Simulation summary

According to GAM, a neutral Fe-on-Ca antisite in Ca2FeSbO6 [P21/c] (40-atom cell) (remark: not the ground state) has a total magnetic moment per cell of 24 μ_B and a maximum local spin moment of 4.014 μ_B.
According to DFT-r2SCAN, Cu2NiSr [R-3m] has a unit-cell parameter a of 4.121 angstrom, a c of 15.53 angstrom, a mass density of 5.964 g/cm³, a ⟨d_NN⟩ of 2.534 angstrom and a shortest interatomic distance of 2.403 angstrom.
At the DFT-HSE06 level, a neutral N interstitial in La3PdAl3Si2 [P31m] (27-atom cell, from the pure elements) (remark: doubtful: it includes the strain energy of another functional's geometry) shows a ΔE_f of -1.42 eV.
At the MACE-MPA-0 (machine-learned potential) level, Co substituting for Ni in ZrIr2Ni [P4/mmm] (1 in 8) shows a substitution energy E_sub of 0.37 eV.